Calculated properties

Al at the Σ5 (001) twist GB in fcc Rh, optimal segregation site, A = 0.72 nm² per solute atom by DFT-r2SCAN → solute-to-nearest-Rh distance for the Al solute 2.43 Å, Q_Bader(Al solute) 2.06 e, Al solute Voronoi volume 14.3 Å³